First-principles data

[ωB97M-V//ωB97X-D3(BJ)] ionizing electron–CF₃CH₂OH collision yielding a rearranged CF₃CH₂ cation, neutral OH and 2 free electrons in the gas phase, parent molecule: 2,2,2-trifluoroethanol: thermochemical threshold energy at 0 K = 12.90 eV
[B2GP-PLYP-D3(BJ)//ωB97X-D3(BJ)] POBr + O⁻ channel of DEA to gaseous PO₂Br (remark: not checked against measurements): thermochemical threshold energy at 0 K = 3.46 eV
[CCSD(T)//ωB97X-D3(BJ)] TiF₃⁺ + OH⁻ channel in the electron-impact ion-pair dissociation of gas-phase TiF₃(OH) (remark: not checked against measurements): thermochemical threshold energy at 0 K = 12.28 eV
[CCSD(T)//ωB97X-D3(BJ)] the gas-phase dissociative ionization e⁻ + HNC → CN + H⁺ + 2 e⁻, parent molecule: hydrogen isocyanide: thermochemical threshold energy at 0 K = 18.36 eV
[r2SCAN-D4//ωB97X-D3(BJ)] gas-phase dissociative electron attachment e⁻ + AlMe2(PH3) → AlMe2⁻ + PH3 (remark: not checked against measurements): thermochemical threshold energy at 0 K = -0.20 eV
[PBE0-D3(BJ)//ωB97X-D3(BJ)] gas-phase ion-pair formation e⁻ + Mo(NtBu)Cl → MoCl⁻ + NtBu⁺ (rearranged) + e⁻ (remark: not checked against measurements; a ground state's spin is unsure): thermochemical threshold energy at 0 K = 9.27 eV
[r2SCAN-D4//ωB97X-D3(BJ)] gas-phase dissociative ionization e⁻ + Zn(OtBu) → Zn + OtBu⁺ (rearranged) + 2 e⁻ (remark: not checked against measurements): thermochemical threshold energy at 0 K = 7.31 eV
[PBE0-D3(BJ)//ωB97X-D3(BJ)] C₂F + F⁻ channel of DEA to gaseous C₂F₂, parent molecule: difluoroacetylene (remark: not checked against measurements): thermochemical threshold energy at 0 K = 2.16 eV
[r2SCAN-D4//ωB97X-D3(BJ)] W(CO)₅⁻ + H₂O⁺ ion-pair channel of gas-phase W(CO)₅(OH₂) under electron impact (remark: not checked against measurements): thermochemical threshold energy at 0 K = 10.93 eV
[PBE0-D3(BJ)//ωB97X-D3(BJ)] gas-phase ion-pair formation e⁻ + Sn(nBu)Cl2 → Sn(nBu)Cl⁺ + Cl⁻ + e⁻ (remark: not checked against measurements): thermochemical threshold energy at 0 K = 6.89 eV
[B2GP-PLYP-D3(BJ)//ωB97X-D3(BJ)] electron-impact cracking of YH₂(OH) gas to YH₂⁺ + OH + 2e⁻ (remark: not checked against measurements): thermochemical threshold energy at 0 K = 11.83 eV
[B2GP-PLYP-D3(BJ)//ωB97X-D3(BJ)] electron-impact cracking of AlCl(OSiH₃) gas to AlCl⁺ + SiH₃O + 2e⁻ (remark: not checked against measurements): thermochemical threshold energy at 0 K = 12.93 eV
[PBE0-D3(BJ)//ωB97X-D3(BJ)] the gas-phase ion-pair formation e⁻ + Si(iPr)Cl2 → SiCl2⁻ + iPr⁺ + e⁻ (remark: not checked against measurements): thermochemical threshold energy at 0 K = 7.91 eV
[PBE0-D3(BJ)//ωB97X-D3(BJ)] dissociative ionization of gaseous TaClBr into TaBr + Cl⁺ + 2 e⁻ by electron impact (remark: not checked against measurements; includes a large, rough spin-orbit shift; a ground state's spin is unsure): thermochemical threshold energy at 0 K = 18.28 eV
[r2SCAN-D4//ωB97X-D3(BJ)] gas-phase electron-impact dissociative ionization e + ScI₂(OH) → ScI(OH)⁺ + I + 2e (remark: not checked against measurements): thermochemical threshold energy at 0 K = 10.20 eV
[PBE0-D3(BJ)//ωB97X-D3(BJ)] gas-phase DEA channel SiF(NH₂) + e⁻ → SiF⁻ + NH₂ (remark: not checked against measurements): thermochemical threshold energy at 0 K = 3.56 eV